Simulation summary

LaYBi (#139), (001) surface, 8.9 Å thick film by r2SCAN meta-GGA → N(E) within ~0.2 eV of EF 0.921 states/eV per atom
Zr7TaAu2C4As2 (#8), dopants on mutually distant sites by OFR2 (remark: doubtful: it includes the strain energy of another functional's geometry) → pair association energy (negative favors association) 0.009 eV
cobaltic chloride (CoCl3) (#162), two-dimensional structure, 2 monolayers by r2SCAN+rVV10 → energy of cleavage 0.23 J/m²
K3NiO2 (#136), (100) surface, 12.0 Å thick film by r2SCAN meta-GGA → VBM depth below vacuum 1.95 eV